Computed values

Q: What does r2SCAN+U give for AlCr4SiS8 (space group Pmc21)?
A: The formation enthalpy is -0.89 eV/atom.

Q: What does r2SCAN+rVV10 give for Cu4OI2 (space group I-42m)?
A: The formation enthalpy is -0.30 eV/atom.

Q: What does r2SCAN+U give for V2MoO5 (space group Cmcm)?
A: The formation enthalpy is -2.30 eV/atom.

Q: What does DFT-r2SCAN give for NbMnGe (space group P-62m)?
A: The formation enthalpy is -0.43 eV/atom.